{"formula": "Zn₂SnSiAs₄", "sg": "I-42m, No. 121", "case": "under an applied pressure of 1.5 GPa", "xc": "MACE-MPA-0 (machine-learned potential)", "lowest zone-center optical phonon frequency (negative if imaginary) [cm-1]": 71.00}
{"formula": "calcium silicon nitride", "sg": "I-42d, No. 122", "xc": "PBEsol", "formation energy from the elements [eV per atom]": -1.36}
{"formula": "HfZr3W4N4", "sg": "I4mm", "xc": "PBEsol", "theoretical Eg [eV]": 0.00}
{"formula": "NaHgBiBr3Cl3", "sg": "P1", "xc": "AM05", "reciprocal of the direction-averaged inverse hole effective mass [mₑ]": 2.463}